Calculated properties

1. thermal ALD of Ir on Ir(100) from Ir(hfac)(CO)2, then Si2H6, doses: 10 Pa for 2 s then 100 Pa for 10 s, with 5 s purges, hfac: hexafluoroacetylacetonate: a mean-field microkinetic model on rev-vdW-DF2 (worse than guessing on published processes) (remark: this model missed its lab check; the model has no sink for the precursor's carbon, so any that stays limits growth; no growth of Ir, with solid SiC favoured; that may be false, as this functional puts deposition too far uphill) net Ir growth per cycle (200 °C) 0.00 atoms/nm², net Ir growth per cycle (300 °C) 0.00 atoms/nm²